compound & symmetry & system & method & remark & substitution energy [eV] \\
\hline
Ba2NaOsO6 & Fm-3m & Rb substituting for Ba, 1 in 8 & DFT-r2SCAN & doubtful: it includes the strain energy of another functional's geometry & 3.3 \\
YScCo4B4 & P4/mmm & Zr substituting for Y, 1 in 4 & r²SCAN+SOC & doubtful: it includes the strain energy of another functional's geometry & 0.2 \\
Ti$_{2}$HfCN$_{2}$ & #139 & Se at the C position (SeC), 1 in 5 & PET-OMAD-S (machine-learned potential) & - & 3.4 \\
MoAlB & C2/c & Zn substituting for Al, 1 in 10 & PET-MAD-S 1.6 (machine-learned potential) & - & 0.4 \\
1T-VS2 & P-3m1 & P substituting for S, 1 in 18 & vdW-DF-cx & doubtful: it includes the strain energy of another functional's geometry & 1.5 \\
rutile GeO2 & P42/mnm & Bi substituting for Ge, 1 in 8 & DFT-PBE & doubtful: it includes the strain energy of another functional's geometry & 3.7 \\
Al$_{4}$Se$_{3}$S & #156 & Cd at the Al position (CdAl) (site 3 of 4), 1 in 16 & PET-OMat-S+D3(BJ) (machine-learned potential) & - & 1.2 \\
Ta$_{2}$Se$_{8}$I & #97 & Cl at the I position (ClI), 1 in 4 & PET-OMAD-S (machine-learned potential) & - & -0.3 \\
MgSc4CdAl2 & R-3m & Li substituting for Mg, 1 in 4 & PET-MAD-S 1.6 (machine-learned potential) & - & 0.0 \\
Ga$_{3}$NPAs & #156 & Si at the P position (SiP), 1 in 4 & DFT-PBE & - & 1.6 \\
GeSb$_{2}$STe$_{3}$ & #160 & Cd at the Sb position (CdSb) (next to 6 Te), 1 in 8 & rev-vdW-DF2 & - & -0.3 \\
GeBi2Te4 & R-3m & Sb substituting for Bi, 1 in 8 & PET-OMat-S (machine-learned potential) & doubtful: it includes the strain energy of another functional's geometry & 0.2 \\
cubic BaSnO3 & Pm-3m & K substituting for Ba, 1 in 8 & DFT-PBE & - & 4.2 \\
Cd$_{4}$Se$_{3}$S & #215 & Te at the S position (TeS), 1 in 4 & PET-MAD-S 1.6+D3(BJ) (machine-learned potential) & - & 0.7 \\
Pb$_{3}$S$_{2}$Se & #139 & P at the S position (PS), 1 in 10 & SevenNet-l3i5 (machine-learned potential) & - & 1.2 \\
potassium iodide (KI) & #71 & S at the I position (SI), under -2.25% of biaxial strain in the (110) plane, 1 in 16 & DFT-PBEsol & - & 2.8 \\